## polar orthorhombic (Pca21) ZrO2 with Nd on 6.25% of the cation sites and compensating vacancies on 1.56% of the O sites, (111) film at 0% biaxial strain, one quasi-random Zr30Nd2O63 cell, uniform polarization reversal with oxygen crossing the cation planes, through Pbcm
DFT (r2SCAN) results
remark: not checked against measurements
polarisation switching barrier: 136.7 meV per formula unit
E$_{reversed}$ − E$_{initial}$ (dopants fixed in place): 4.5 meV per formula unit
spontaneous polarisation along c, taken as half the switched charge: 67.3 μC/cm2

## interfacial Al in the Mo(110)/two-layer graphene coincidence supercell, one solute atom per 1.12 nm², matched at 16:22 surface cells, rotated by 6.2°, graphene strained by -0.1% and -2.6%
r2SCAN+rVV10 results
remark: not checked against measurements; an idealized interface, with no sites tried inside the graphene
free-surface segregation energy from a substitutional site in bulk Mo (negative if bound) (solute on the graphene fracture surface): 3.35 eV